Calculated properties

At the GGA-PBEsol level, AuSbSSe (Amm2) (at 2 GPa) shows a theoretical energy band gap of 0.00 eV. At the LDA level, TiIn2Bi2As (P-6m2) (at 1 GPa) shows a length of lattice vector a of 4.462 angstrom, a unit-cell edge length c of 10.77 angstrom, a calculated density of 6.890 g/cm^3, an average nearest-neighbor distance of 2.653 angstrom and a mean distance d_avg of the 3 nearest atoms from the Ti site of 2.576 angstrom. At the GGA-PBE level, cubic CoRu (Pm-3m, no. 221) shows a V/N of 12.5 Å^3/atom. At the MACE-MPA-0 (machine-learned potential) level, hexagonal In2SnTi12Tl (P-6m2, no. 187) shows a single-crystal elastic constant C44 of 31.41 GPa.